Calculated properties

N7Nb4Ta3 in I4/mmm, no. 139, I4/mmm order with 57% unlike pairs by WC (remark: doubtful: it includes the strain energy of another functional's geometry) -> energy of formation -1.35 eV/atom
O4SbTa in Cmmm, no. 65 by PBEsol -> lowest optical phonon at the zone centre (negative if imaginary) -190.4 cm⁻¹
AlGa3N8Sc4 in P3m1, no. 156 by PET-OMat-S (machine-learned potential) (remark: without LO-TO splitting) -> top optical phonon 717 cm-1
Al3AsPSb in P3m1, no. 156 by PBEsol+D3 -> lowest optical phonon at the zone centre (negative if imaginary) 51.62 cm⁻¹
ScGaN2 in R-3m by AM05 (remark: doubtful: it includes the strain energy of another functional's geometry) -> energy of formation -0.99 eV/atom
Cd3SeTe2 in Imm2, +1.5% biaxial strain in the (010) plane by WC -> volume 32.7 Å³/atom
Ni2Cu3 in R-3m, +3% uniaxial strain along [0001], other dimensions held by MACE-MPA-0 (machine-learned potential) -> energy relative to the unstrained cell 8.689 meV/atom, uniaxial stress, positive in tension 7.842 GPa
HfPtSe4 in P2/m, no. 10, +1.6% biaxial strain in the (100) plane by MACE-MPA-0+D3(BJ) (machine-learned potential) -> volume 23.0 Å³/atom
MoTe4Ti in P-6m2, no. 187 by PBE -> density of states within about 0.2 eV of the Fermi level 0.316 states/eV per atom
AgCl4In in C2/m, no. 12 by PBE+D3(BJ) -> lowest optical phonon at the zone centre (negative if imaginary) 33.85 cm⁻¹, mean electronic relative permittivity 3.605, long-wavelength refractive index (mean over directions) 1.899
Li7O6Ta in R3, no. 146 by HSE06@PBE -> calculated band gap 6.38 eV
GeO8Ti3 in Cmmm, no. 65 by GFN1-xTB (tight binding) -> calculated smallest direct gap 1.850 eV